two-atom system of uncharged Ni and Ag in free space, lowest-energy electronic solution found, vs. two non-interacting atoms by scalar-relativistic MP2 (remark: not checked against measurements) => interaction potential at an internuclear distance of 1.6 Å 7.434 eV, interaction potential at an internuclear distance of 1.8 Å 1.601 eV, interaction potential at an internuclear distance of 2 Å -0.845 eV, interaction potential at an internuclear distance of 2.2 Å -1.724 eV
an isolated pair of neutral P and Ge atoms, lowest electronic state found, relative to the separate atoms by scalar-relativistic Hartree-Fock (remark: not checked against measurements) => interaction potential at an internuclear distance of 1.8 Å 0.554 eV, interaction potential at an internuclear distance of 2 Å -0.879 eV
an isolated pair of neutral O and Ba atoms, lowest electronic state found, relative to the separate atoms by scalar-relativistic PBE0 (remark: not checked against measurements) => interaction potential at an internuclear distance of 0.2 Å 8061.1 eV, interaction potential at an internuclear distance of 0.25 Å 4960.1 eV, interaction potential at an internuclear distance of 0.3 Å 3276.8 eV, interaction potential at an internuclear distance of 0.35 Å 2283.2 eV, interaction potential at an internuclear distance of 0.4 Å 1632.5 eV, interaction potential at an internuclear distance of 0.45 Å 1181.1 eV
two-atom system of uncharged Tc and Ag in free space, lowest-energy electronic solution found, vs. two non-interacting atoms by scalar-relativistic r2SCAN (remark: not checked against measurements) => interaction potential at an internuclear distance of 0.8 Å 563.0 eV, interaction potential at an internuclear distance of 0.9 Å 334.6 eV, interaction potential at an internuclear distance of 1 Å 205.5 eV
two-atom system of uncharged Cr and Sr in free space, lowest-energy electronic solution found, vs. two non-interacting atoms by scalar-relativistic PBE0 (remark: not checked against measurements) => interaction potential at an internuclear distance of 0.6 Å 870.5 eV, interaction potential at an internuclear distance of 0.7 Å 518.4 eV, interaction potential at an internuclear distance of 0.8 Å 310.1 eV, interaction potential at an internuclear distance of 0.9 Å 188.3 eV, interaction potential at an internuclear distance of 1 Å 119.6 eV, interaction potential at an internuclear distance of 1.1 Å 76.37 eV
two-atom system of uncharged C and Pt in free space, lowest-energy electronic solution found, vs. two non-interacting atoms by scalar-relativistic Hartree-Fock (remark: not checked against measurements; lacks spin-orbit coupling, which matters here) => interaction potential at an internuclear distance of 1.4 Å 0.887 eV, interaction potential at an internuclear distance of 1.5 Å -0.863 eV
two-atom system of uncharged Ne and Br in free space, lowest-energy electronic solution found, vs. two non-interacting atoms by scalar-relativistic CCSD(T) (remark: not checked against measurements) => interaction potential at an internuclear distance of 0.45 Å 972.7 eV, interaction potential at an internuclear distance of 0.5 Å 724.7 eV, interaction potential at an internuclear distance of 0.6 Å 425.8 eV, interaction potential at an internuclear distance of 0.7 Å 252.7 eV, interaction potential at an internuclear distance of 0.8 Å 149.4 eV, interaction potential at an internuclear distance of 0.9 Å 90.19 eV
two-atom system of uncharged Li and Cl in free space, lowest-energy electronic solution found, vs. two non-interacting atoms by scalar-relativistic MP2 (remark: not checked against measurements) => interaction potential at an internuclear distance of 1.5 Å -2.206 eV
two-atom system of uncharged Mn and Pb in free space, lowest-energy electronic solution found, vs. two non-interacting atoms by scalar-relativistic r2SCAN (remark: not checked against measurements; lacks spin-orbit coupling, which matters here) => interaction potential at an internuclear distance of 1 Å 191.3 eV, interaction potential at an internuclear distance of 1.1 Å 126.2 eV, interaction potential at an internuclear distance of 1.2 Å 84.28 eV, interaction potential at an internuclear distance of 1.3 Å 56.00 eV, interaction potential at an internuclear distance of 1.4 Å 36.97 eV, interaction potential at an internuclear distance of 1.5 Å 24.30 eV
two-atom system of uncharged C and I in free space, lowest-energy electronic solution found, vs. two non-interacting atoms by scalar-relativistic LDA (remark: not checked against measurements) => interaction potential at an internuclear distance of 1.8 Å -3.643 eV, interaction potential at an internuclear distance of 2 Å -4.152 eV
two-atom system of uncharged Sr and Cd in free space, lowest-energy electronic solution found, vs. two non-interacting atoms by scalar-relativistic r2SCAN (remark: not checked against measurements) => interaction potential at an internuclear distance of 2.2 Å 3.607 eV, interaction potential at an internuclear distance of 2.4 Å 2.080 eV, interaction potential at an internuclear distance of 2.6 Å 1.249 eV, interaction potential at an internuclear distance of 2.8 Å 0.676 eV, interaction potential at an internuclear distance of 3 Å 0.283 eV, interaction potential at an internuclear distance of 3.25 Å 0.021 eV
two-atom system of uncharged Rb and Pd in free space, lowest-energy electronic solution found, vs. two non-interacting atoms by scalar-relativistic PBE0 (remark: not checked against measurements) => interaction potential at an internuclear distance of 0.7 Å 839.6 eV, interaction potential at an internuclear distance of 0.8 Å 514.6 eV, interaction potential at an internuclear distance of 0.9 Å 312.7 eV, interaction potential at an internuclear distance of 1 Å 191.1 eV, interaction potential at an internuclear distance of 1.1 Å 118.7 eV, interaction potential at an internuclear distance of 1.2 Å 74.78 eV
two-atom system of uncharged F and Fe in free space, lowest-energy electronic solution found, vs. two non-interacting atoms by scalar-relativistic Hartree-Fock (remark: not checked against measurements) => interaction potential at an internuclear distance of 0.4 Å 945.4 eV, interaction potential at an internuclear distance of 0.45 Å 655.5 eV, interaction potential at an internuclear distance of 0.5 Å 461.4 eV, interaction potential at an internuclear distance of 0.6 Å 242.1 eV, interaction potential at an internuclear distance of 0.7 Å 138.0 eV, interaction potential at an internuclear distance of 0.8 Å 84.75 eV
two-atom system of uncharged Ru and Os in free space, lowest-energy electronic solution found, vs. two non-interacting atoms by scalar-relativistic ωB97M-V (remark: not checked against measurements; lacks spin-orbit coupling, which matters here) => interaction potential at an internuclear distance of 1.8 Å -0.521 eV, interaction potential at an internuclear distance of 2 Å -1.671 eV
two-atom system of uncharged Sc and La in free space, lowest-energy electronic solution found, vs. two non-interacting atoms by scalar-relativistic Hartree-Fock (remark: not checked against measurements) => interaction potential at an internuclear distance of 0.3 Å 7575.3 eV, interaction potential at an internuclear distance of 0.35 Å 5123.1 eV, interaction potential at an internuclear distance of 0.4 Å 3616.8 eV, interaction potential at an internuclear distance of 0.45 Å 2639.7 eV, interaction potential at an internuclear distance of 0.5 Å 1936.5 eV, interaction potential at an internuclear distance of 0.6 Å 1066.8 eV
an isolated pair of neutral Cr and Xe atoms, lowest electronic state found, relative to the separate atoms by scalar-relativistic CCSD(T) (remark: not checked against measurements; less sure, as one determinant describes the pair poorly) => interaction potential at an internuclear distance of 0.4 Å 3896.1 eV, interaction potential at an internuclear distance of 1.6 Å 18.00 eV, interaction potential at an internuclear distance of 1.8 Å 8.668 eV